{"compound": "HgZn3Se2Te2", "space_group": "R3m", "system": "+1% uniaxial strain along [1-100]", "method": "CAM-B3LYP+SOC", "calculated lowest direct bandgap [eV]": 2.425, "elastic strain energy [meV/atom]": 0.547, "σ_uniaxial (tensile > 0) [GPa]": 0.653}
{"compound": "CrBiO₄", "space_group": "C2/c", "method": "r²SCAN", "formation energy per atom [eV per atom]": -1.68}
{"compound": "MnCo2AgN", "space_group": "P4/mmm", "method": "HSE06", "DOS within ~0.2 eV of EF [states/eV per atom]": 0.167, "spin polarization near the Fermi level [%]": -48.40, "maximum atom-resolved spin moment [Bohr magnetons]": 3.690}
{"compound": "SrCaAu₂", "space_group": "Amm2", "method": "PET-OMat-S (machine-learned potential)", "remark": "without LO-TO splitting", "highest Γ-point phonon frequency [cm^-1]": 157}
{"compound": "MgZr₂Zn", "space_group": "P4/mmm", "method": "PBEsol", "C33 [GPa]": 111.0, "C44 [GPa]": 71.84, "Drude ħω_p (rms average over x, y and z) [eV]": 4.787, "free-carrier plasma energy in the ab plane [eV]": 5.300, "free-carrier plasma energy in the c direction [eV]": 3.545, "direction-averaged ρλ [10⁻¹⁶ Ω m²]": 9.776}
{"compound": "RbCsAg₃AuP₂", "space_group": "Cm", "method": "r²SCAN", "remark": "doubtful", "static dielectric constant": 12.3}
{"compound": "LuScV₂O₈", "space_group": "I-4m2", "method": "HSE06", "mean atomic volume [Å3/atom]": 12.2}
{"compound": "double perovskite Ba₂InTaO₆", "method": "r2SCAN+D3(BJ)-ATM", "calculated VBM–CBM gap [eV]": 4.83}
{"compound": "Ga₂S₃", "space_group": "Imm2", "method": "PET-OMAD-S (machine-learned potential)", "isotropic shear modulus μ (Hill approximation) [GPa]": 20.71, "polycrystalline Young's modulus (Hill) [GPa]": 50.67, "isotropic Poisson ratio (VRH)": 0.224, "longitudinal acoustic velocity (polycrystalline average) [km/s]": 3.976, "polycrystalline transverse sound velocity [km/s]": 2.373, "Debye characteristic temperature from elastic data [K]": 282.2}
{"compound": "GeSi2", "space_group": "C2/m", "method": "PET-OMAD-S (machine-learned potential)", "remark": "without LO-TO splitting", "highest Γ-point phonon frequency [cm^-1]": 495}
{"compound": "Ti₂SSe₂Te", "space_group": "P3m1", "method": "rev-vdW-DF2", "calculated VBM–CBM gap [eV]": 0.00}
{"compound": "CaAl3Zn", "space_group": "I4mm", "method": "r²SCAN", "calculated VBM–CBM gap [eV]": 0.00}